r2SCAN+rVV10 shifted to the HSE06 gap predicts that CaPbMgCl$_{6}$ (space group P$\bar{3}$1c) has a direct-transition absorption onset at α = 1 × 10⁴ cm⁻¹ of 5.29 eV, a computed absorption threshold measured from the band-gap energy of 0.07 eV, a direct-transition absorption onset at α = 10 × 10⁴ cm⁻¹ of 5.52 eV, a direct optical absorption coefficient α at λ = 589 nm of 0.00 per μm and an ideal solar cell efficiency η (thickness L = 0.5 μm, direct absorption) of 0.0 %.

r2SCAN+rVV10 gives ordered AgTe$_{0.5}$S$_{1.5}$ (space group Cmc2$_{1}$) an electron effective mass m$_{e}$* along the a direction of 0.99 mₑ, an electron m* (∥ c) of 1.2 mₑ and an electron effective mass along the b axis of 1.5 mₑ.

DFT-r2SCAN gives Hf$_{2}$V$_{4}$Ge$_{3}$C$_{3}$ (space group C2/c) a band center ε_4p − E$_{F}$ of occupied Ge states of -3.82 eV, a number of 2p electrons per carbon atom in filled states of 3.3 and a band center ε_2p − E$_{F}$ of occupied C states of -4.34 eV.

DFT-r2SCAN predicts that the 155Gd Mössbauer spectrum of Gd5Mo2O12 (space group P1) has a mean isomer shift δ with respect to a source in SmPd$_{3}$ of 0.53 mm/s.